[HSEsol] Y3Mg8Ca (P3m1), neutral Y vacancy (V_Y) (next to 12 Mg and 4 Y), 36-atom simulation cell: density of states within about 0.4 eV of the Fermi level = 0.715 states/eV per atom
[HSE06 hybrid DFT] BaMnP (P4/nmm), (100) surface, 7.5 Å film (remark: doubtful): work function = 2.8 eV
[PET-MAD-S 1.6 (machine-learned potential)] Nb2HfN (P4/nmm): lowest optical phonon at the zone centre (negative if imaginary) = 65.60 cm⁻¹
[r2SCAN+rVV10] PdBaO3(100) slab (C2/m), t_film = 14.6 Å: electron affinity = 2.3 eV
[GGA-PBEsol] MoZr2HfC4 (R3m), Mo-site Ta (Ta_Mo), 1 in every 4 substituted: density of states within about 0.4 eV of the Fermi level = 0.260 states/eV per atom
[OFR2] Al3AgAu4Ca2 (C222), Al-site Hg (Hg_Al) (5-fold site), 1 in every 9 substituted (remark: doubtful: it includes the strain energy of another functional's geometry): substitution energy = 0.8 eV
[r2SCAN+rVV10] orthorhombic ZrCaO3 (Pnma): calculated smallest direct gap = 4.585 eV
[GGA-PBEsol] MgYRh (P-62m), (10-10) surface, 6.3 Å film: work function = 3.3 eV
[MACE-MPA-0 (machine-learned potential)] GaFe5(100) slab (C2/m), t_film = 13.8 Å: surface energy = 2.5 J/m2
[HSE06 hybrid DFT] V3P (Pm-3n), P-site Cl (Cl_P), 1 in every 8 substituted: substitution energy = 4.6 eV
[r2SCAN+D4] AuCuRb2Cl6 (I4/mmm), neutral Cl-on-Au antisite (Cl_Au), 40-atom simulation cell: net spin moment of the cell = 0.000 μB
[SevenNet-l3i5+D3(BJ) (machine-learned potential)] YSc4In3N8 (C2/m), neutral N vacancy (next to 1 In and 5 Sc), 32-atom cell, from the pure elements: formation energy = 3.3 eV
[TM] SnCuPd2 (P4/mmm), Sn-site Pb (Pb_Sn), dopant: Pb, 12.5%: density of states within about 0.4 eV of the Fermi level = 0.407 states/eV per atom
[r2SCANh] Ga2InP2As (Imm2): calculated band gap = 1.7 eV
[PET-MAD-S 1.6 (machine-learned potential)] Cu3Ag7 (P4/mmm) (remark: without LO-TO splitting): highest zone-center phonon frequency = 219 cm-1
[r2SCAN meta-GGA] Co3Ga2Al (P4/mmm), (110) surface, 6.0 Å film: mean distance to the nearest neighbour = 2.416 Å, distance between the film's outermost nuclei = 4.358 Å, shortest distance between two atoms = 2.366 Å